First-principles data

beta-N₄Si₃ (space group No. 176), Pd_Si center, charge +1, spin 1/2, about Cs symmetry, nucleus: Si with 4 N at 1.71 to 1.75 Å, 3.13 Å from the atom with the most spin
functional: hybrid DFT (HSE06)
remark: the isotropic part lacks core polarization
isotropic ²⁹Si hyperfine coupling a: -5.28 MHz
axial ²⁹Si hyperfine coupling b (A∥ = a + 2b): -1.41 MHz

Si, Zn_Si-Se_Si associate, charge +1, spin 1/2, about Cs symmetry, nucleus: Si with 4 Si at 2.35 to 2.36 Å, 3.8 Å from the atom with the most spin, mean of 2 alike, the higher in isotropic coupling's size of 2 such
functional: PBEsol on HSE06 geometries
remark: probably depends on the cell's size; the isotropic part lacks core polarization
isotropic ²⁹Si hyperfine coupling a: -4.49 MHz
axial ²⁹Si hyperfine coupling b (A∥ = a + 2b): -2.45 MHz

4H-SiC (space group P63mc), Cl on C's site next to P on Si's site, 4H polytype, charge +1, spin 1/2, on the hexagonal site of C and the hexagonal site of Si, about Cs symmetry, nucleus: Si with 4 C at 1.89 to 1.90 Å, 2.65 Å from the atom with the most spin
functional: PBEsol on HSE06 geometries
remark: the isotropic part lacks core polarization
isotropic ²⁹Si hyperfine coupling a: -1.29 MHz
axial ²⁹Si hyperfine coupling b (A∥ = a + 2b): -1.48 MHz

alpha-quartz O₂Si (space group No. 154), Naᵢ-C_O associate, charge 0, spin 1/2, about C1 symmetry, nucleus: Si with 3 O at 1.60 to 1.65 Å and 1 C at 1.85 Å, part of the defect, 1.85 Å from the atom with the most spin
functional: DD-PBE0 on HSE06 geometries
remark: the isotropic part lacks core polarization
isotropic ²⁹Si hyperfine coupling a: 46.0 MHz
axial ²⁹Si hyperfine coupling b (A∥ = a + 2b): -1.35 MHz